hexagonal silicon carbide in P63mc, silicon vacancy in the silicon core of the 30° basal Shockley partial dislocation, 4H polytype, Burgers vector 1/3⟨1-100⟩, line along ⟨11-20⟩, glide plane (0001), core structure: glide set, with its core atoms paired along the line, one defect per 12.3 Å of line by r2SCAN (remark: this method missed its lab check in Si; a neighbour fills the vacancy at the core or in the bulk) → segregation energy to the dislocation for charge state +1, sign chosen so that positive means attraction 2.25 eV, segregation energy to the dislocation for charge state +2, sign chosen so that positive means attraction 2.04 eV, segregation energy to the dislocation for charge state 0, sign chosen so that positive means attraction 2.88 eV, segregation energy to the dislocation for charge state -1, sign chosen so that positive means attraction 2.68 eV, segregation energy to the dislocation for charge state -2, sign chosen so that positive means attraction 2.70 eV
cubic germanium in Fd-3m, Cl on an interstitial site at the Shockley partial with a 30° angle between Burgers vector and dislocation line, Burgers vector 1/6⟨112⟩, line along ⟨110⟩, glide plane (111), core structure: glide set, with its core atoms paired along the line, one defect per 16.1 Å of line by HSE06 on r²SCAN geometries (remark: the same calculation in r2SCAN missed its lab check in Si; an electronic state is unsure) → defect–dislocation binding energy at midgap E_F, q = -1 at the core and q = +1 in the bulk, positive for attraction 2.28 eV
hexagonal gallium(III) nitride in P63mc, Ge replacing Ga at a screw-type threading dislocation with a c-type Burgers vector, b = [0001], u = [0001], lowest-energy core of those found, linear defect density 1/(10.4 Å) by HSE06 on r²SCAN geometries (remark: the same calculation in r2SCAN missed its lab check in Si) → segregation energy to the dislocation for charge state +1, sign chosen so that positive means attraction 0.80 eV
cubic silicon in Fd-3m, positive (interstitial-type) Frank partial with an Si interstitial, Burgers vector 1/3⟨111⟩, line along ⟨110⟩, fault plane (111), core structure: 5/7 ring, with every atom fourfold, one defect per 15.4 Å of line by r2SCAN (remark: this method missed its lab check) → defect–dislocation interaction energy, attraction counted as positive, Fermi energy 0.16 eV above the valence band edge 2.35 eV, defect–dislocation interaction energy, attraction counted as positive, Fermi energy 0.42 eV above the valence band edge 2.87 eV
Mo in Im-3m, Re on Mo's site at the 1/2⟨111⟩ edge dislocation, Burgers vector 1/2⟨111⟩, line along ⟨112⟩, glide plane (110), one defect per 7.7 Å of line by RPBE on PBEsol geometries (remark: the same calculation in r2SCAN missed its lab check in other metals) → defect–dislocation binding energy, positive for attraction 0.29 eV
cubic gallium(III) arsenide in F-43m, S-on-As substitution at the Ga-core perfect 60° dislocation, Burgers vector 1/2⟨110⟩, line along ⟨110⟩, glide plane (111), core structure: glide set, with a 5/7 ring and a single period, one defect per 16.0 Å of line by HSE06 on r²SCAN geometries (remark: the same calculation in r2SCAN missed its lab check in Si; includes the potential of a charged line, which depends on the cell) → segregation energy to the dislocation for charge state +1, sign chosen so that positive means attraction 0.38 eV
cubic gold in Fm-3m, Au-site Nb impurity at the 60° dislocation (b = 1/2⟨110⟩), Burgers vector b = 1/2⟨110⟩, ξ = ⟨110⟩, glide on (111), linear defect density of 1 per 8.7 Å by PBEsol (remark: the same calculation in r2SCAN missed its lab check in other metals; only the best place tried, as it's hardly bound or is repelled) → defect–dislocation binding energy, positive for attraction -0.07 eV
Al in Fm-3m, Ga on Al's site at the 1/2⟨110⟩ edge dislocation, Burgers vector 1/2⟨110⟩, line along ⟨112⟩, glide plane (111), one defect per 9.8 Å of line by r²SCAN on PBEsol geometries (remark: this method missed its lab check) → defect–dislocation binding energy, positive for attraction 0.10 eV
W in Im-3m, Pt on W's site at the 1/2⟨111⟩ edge dislocation, Burgers vector 1/2⟨111⟩, line along ⟨112⟩, glide plane (110), one defect per 7.7 Å of line by PBEsol (remark: the same calculation in r2SCAN missed its lab check) → defect–dislocation binding energy, positive for attraction 1.46 eV
cubic copper in Fm-3m, Sb_Cu at the 1/2⟨110⟩ edge dislocation, Burgers vector b = 1/2⟨110⟩, ξ = ⟨112⟩, glide on (111), linear defect density of 1 per 8.7 Å by RPBE on PBEsol geometries (remark: the same calculation in r2SCAN missed its lab check) → defect–dislocation binding energy, positive for attraction 0.40 eV
Rh in Fm-3m, Co on Rh's site at the 1/2⟨110⟩ edge dislocation, Burgers vector 1/2⟨110⟩, line along ⟨112⟩, glide plane (111), one defect per 9.3 Å of line by PBEsol (remark: the same calculation in r2SCAN missed its lab check in other metals) → defect–dislocation binding energy, positive for attraction 0.33 eV
cubic iridium in Fm-3m, Ir-site Mn impurity at the 60° dislocation (b = 1/2⟨110⟩), Burgers vector b = 1/2⟨110⟩, ξ = ⟨110⟩, glide on (111), linear defect density of 1 per 8.1 Å by PBEsol (remark: the same calculation in r2SCAN missed its lab check in other metals) → defect–dislocation binding energy, positive for attraction 0.34 eV
AlN in P63mc, N vacancy at the threading edge (a-type) dislocation, Burgers vector 1/3⟨11-20⟩, line along [0001], glide plane (1-100), core structure: 4 ring, one defect per 10.0 Å of line by dielectric-dependent r²SCAN hybrid on r²SCAN geometries (remark: the same calculation in r2SCAN missed its lab check in Si; may include the metastable core's own relaxation) → segregation energy to the dislocation for charge state +1, sign chosen so that positive means attraction 2.51 eV
hexagonal ruthenium metal in P63/mmc, Ar_Ru at a basal <a>-type edge dislocation, dislocation with 1/3⟨11-20⟩ Burgers vector on the (0001) slip plane, line parallel to ⟨1-100⟩, supercell length 9.3 Å per defect along the line by RPBE on PBEsol geometries (remark: the same calculation in r2SCAN missed its lab check in other metals) → defect–dislocation binding energy, positive for attraction 3.63 eV
Nb in Im-3m, interstitial H at the 1/2⟨111⟩ edge dislocation, Burgers vector 1/2⟨111⟩, line along ⟨112⟩, glide plane (110), one defect per 8.0 Å of line by PBEsol (remark: the same calculation in r2SCAN missed its lab check in other metals) → defect–dislocation binding energy, positive for attraction 0.18 eV